DFT results

DFT (r2SCAN) run on Ba2SrIn2As4 in P-1, neutral arsenic-site vacancy (VAs) (3-fold site), calculated in a cell of 36 atoms finished: average nearest-neighbor outward relaxation at the defect site = -0.193 Å, displacement d_max of the most displaced host atom = 0.232 Å
DFT (r2SCAN) run on RuCuAl3 in I4mm, neutral copper-site vacancy (VCu), calculated in a cell of 25 atoms finished: average nearest-neighbor outward relaxation at the defect site = -0.043 Å, displacement d_max of the most displaced host atom = 0.152 Å
DFT (r2SCAN) run on Ti2Co4Al3 in P-3m1, neutral cobalt-site vacancy (VCo) (8-fold site), calculated in a cell of 36 atoms finished: average nearest-neighbor outward relaxation at the defect site = -0.063 Å, displacement d_max of the most displaced host atom = 0.154 Å
DFT (r2SCAN) run on YGa6Al in P4/mmm, neutral aluminum-site vacancy (VAl), calculated in a cell of 64 atoms finished: average nearest-neighbor outward relaxation at the defect site = -0.090 Å, displacement d_max of the most displaced host atom = 0.215 Å
DFT (r2SCAN) run on CdHg5STe5 in Cm, neutral Te-on-Hg antisite (site 5 of 5), 36-atom cell finished: average nearest-neighbor outward relaxation at the defect site = 0.142 Å, displacement d_max of the most displaced host atom = 0.309 Å
DFT (r2SCAN) run on Ga2Al6As5Sb3 in Cm, neutral antimony-site vacancy (VSb) (site 1 of 3), calculated in a cell of 48 atoms finished: average nearest-neighbor outward relaxation at the defect site = -0.355 Å, displacement d_max of the most displaced host atom = 0.491 Å
DFT (r2SCAN) run on MgPb3S2Se2 in Pmm2, neutral sulfur-site vacancy (VS) (next to 6 Pb), calculated in a cell of 32 atoms finished: average nearest-neighbor outward relaxation at the defect site = -0.089 Å, displacement d_max of the most displaced host atom = 0.271 Å
DFT (r2SCAN) run on RuRhZnSn in F-43m, neutral tin antisite on the rhodium site (SnRh), calculated in a cell of 32 atoms finished: average nearest-neighbor outward relaxation at the defect site = 0.138 Å, displacement d_max of the most displaced host atom = 0.151 Å
DFT-PBEsol run on Zn2Ga2Al3 in P-1, neutral Al vacancy (next to 6 Al, 3 Ga and 3 Zn), 28-atom cell finished: average nearest-neighbor outward relaxation at the defect site = -0.069 Å, displacement d_max of the most displaced host atom = 0.144 Å
rVV10 run on NaAgCl6 in P-1, neutral chlorine-site vacancy (VCl) (3-fold site), calculated in a cell of 32 atoms finished: average nearest-neighbor outward relaxation at the defect site = 0.167 Å, displacement d_max of the most displaced host atom = 1.063 Å
DFT (r2SCAN) run on Al4Nb3C6 in R-3m, neutral aluminum antisite on the niobium site (AlNb) (site 1 of 2), calculated in a cell of 52 atoms finished: average nearest-neighbor outward relaxation at the defect site = -0.056 Å, displacement d_max of the most displaced host atom = 0.056 Å
DFT (r2SCAN) run on Ta4FePt in P4/mcc, neutral platinum antisite on the tantalum site (PtTa), calculated in a cell of 24 atoms finished: average nearest-neighbor outward relaxation at the defect site = -0.002 Å, displacement d_max of the most displaced host atom = 0.115 Å
DFT (r2SCAN) run on zinc indium selenide (ZnIn2Se4) in P-42m, neutral zinc antisite on the indium site (ZnIn), calculated in a cell of 28 atoms finished: average nearest-neighbor outward relaxation at the defect site = -0.134 Å, displacement d_max of the most displaced host atom = 0.137 Å
r2SCAN+D3(BJ) run on InGa7Se5S3 in P3m1, neutral sulfur-site vacancy (VS) (site 2 of 3), calculated in a cell of 48 atoms finished: average nearest-neighbor outward relaxation at the defect site = -0.323 Å, displacement d_max of the most displaced host atom = 0.324 Å
DFT (r2SCAN) run on Ca2Ni3ZnSi4 in P-4m2, neutral Si vacancy (site 1 of 3), 30-atom cell finished: average nearest-neighbor outward relaxation at the defect site = -0.028 Å, displacement d_max of the most displaced host atom = 0.121 Å
DFT (r2SCAN) run on Ti5NbC2N4 in P3m1, neutral carbon-site vacancy (VC) (site 1 of 2), calculated in a cell of 48 atoms finished: average nearest-neighbor outward relaxation at the defect site = 0.082 Å
DFT (r2SCAN) run on TaSiC2 in R3m, neutral carbon-site vacancy (VC) (site 3 of 8), calculated in a cell of 48 atoms finished: average nearest-neighbor outward relaxation at the defect site = 0.273 Å, displacement d_max of the most displaced host atom = 0.588 Å
DFT (r2SCAN) run on Sn2Ge5 in P-1, neutral tin-site vacancy (VSn) (next to 3 Ge and 1 Sn), calculated in a cell of 28 atoms finished: average nearest-neighbor outward relaxation at the defect site = -0.555 Å, displacement d_max of the most displaced host atom = 1.353 Å
DFT (r2SCAN) run on MoZn3 in Pm-3m, neutral zinc-site vacancy (VZn), calculated in a cell of 32 atoms finished: average nearest-neighbor outward relaxation at the defect site = -0.044 Å, displacement d_max of the most displaced host atom = 0.084 Å
DFT (r2SCAN) run on TiNi2Ga in P4/mmm, neutral titanium-site vacancy (VTi), calculated in a cell of 32 atoms finished: average nearest-neighbor outward relaxation at the defect site = 0.009 Å, displacement d_max of the most displaced host atom = 0.127 Å
DFT (r2SCAN) run on Ca2Pd3Ag in P63/mmc, neutral palladium-site vacancy (VPd), calculated in a cell of 36 atoms finished: average nearest-neighbor outward relaxation at the defect site = -0.038 Å, displacement d_max of the most displaced host atom = 0.097 Å
DFT (r2SCAN) run on Nb10Si6C in P-31m, neutral Nb vacancy (site 3 of 3), 34-atom cell (remark: doubtful: the result may have an error that comes from the set-up or the analysis) finished: average nearest-neighbor outward relaxation at the defect site = 0.083 Å
DFT (r2SCAN) run on In6NAs5 in Cm, neutral arsenic-site vacancy (VAs) (site 2 of 3), calculated in a cell of 36 atoms finished: average nearest-neighbor outward relaxation at the defect site = -0.272 Å, displacement d_max of the most displaced host atom = 0.518 Å
r2SCAN+D3(BJ) run on Zr4SnSe5Te5 in P3m1, neutral tin antisite on the tellurium site (SnTe) (site 4 of 5), calculated in a cell of 45 atoms finished: average nearest-neighbor outward relaxation at the defect site = 0.018 Å, displacement d_max of the most displaced host atom = 0.040 Å